Calculated properties

We ran r²SCAN on LiY2BCl2 (space group P-3m1) and found that its calculated Eg is 0.00 eV. When NbO2Br (space group P21/m) is calculated with HSE06, the calculated Eg is 2.71 eV. We ran r²SCAN on LiAlGeO4 (space group Imma, orthorhombic) and found that its calculated Eg is 3.45 eV. We ran r2SCAN+rVV10 on Hf2Bi (space group C2/m, monoclinic) (no spin) and found that its calculated Eg is 0.00 eV. We ran r²SCAN on Mg2Ag (space group I4/mmm, tetragonal) and found that its calculated Eg is 0.00 eV. Experimentally, ZrSiO4 (phase not stated) has a band gap of 6.5 eV. We ran HSE06 on reidite (zirconium silicate) and found that its calculated Eg is 5.98 eV. When ScNb9 (space group P4/mmm, tetragonal) is calculated with PBE, the calculated Eg is 0.00 eV. We ran r²SCAN on BaLuInO4 (space group Pnma, orthorhombic) and found that its calculated Eg is 3.26 eV. We ran HSE06 on Be7Te5Se2 (space group C2) and found that its calculated Eg is 2.77 eV. When Ag2SiSe3 (space group C2/m, monoclinic) is calculated with r2SCAN+rVV10, the calculated Eg is 1.10 eV. When MgIn2O2Cl4 (space group C2/m, monoclinic) (start: r²SCAN) is calculated with GW (G₀W₀@r2SCAN), the calculated Eg is 5.56 eV. When LaTh2Ni2 (space group Cmmm) is calculated with r2SCAN+rVV10, the calculated Eg is 0.00 eV. When hexagonal YGaO3 (space group P63cm) is calculated with HSE06, the calculated Eg is 4.74 eV. When Ba3Nb8O13 (space group I4/mmm, tetragonal) is calculated with r2SCAN+rVV10, the calculated Eg is 0.00 eV. We ran r²SCAN on Y2Ir2Cd (space group Immm, orthorhombic) and found that its calculated Eg is 0.00 eV. We ran HSE06 on Na3ScBr6 (space group C2) and found that its calculated Eg is 4.69 eV. We ran DD-r2SCANH with spin-orbit coupling on tetragonal barium tungstate and found that its calculated Eg is 7.86 eV. When PbHg2Zr4N3 (space group P-3m1, trigonal) is calculated with r²SCAN, the calculated Eg is 0.00 eV. We ran HSE06 on PbOF (space group P-4m2) and found that its calculated Eg is 0.79 eV. Experiment gives ZnGeN2 (Pna21) a band gap of 3.3 eV (approximate value). We ran HSE06+D3 on orthorhombic zinc germanium nitride (space group Pna21, orthorhombic) and found that its calculated Eg is 3.44 eV. We ran HSE06 on Ba2PtO (space group P63/mmc, hexagonal) and found that its calculated Eg is 1.68 eV. We ran HSE06 on BaBe2N2 (space group I4/mcm, tetragonal) and found that its calculated Eg is 2.34 eV. We ran r2SCAN+rVV10 on elpasolite Cs2NaLaCl6 (space group Fm-3m) and found that its calculated Eg is 5.39 eV. When Cu3PS4 (space group P63mc) is calculated with r²SCAN, the calculated Eg is 0.77 eV.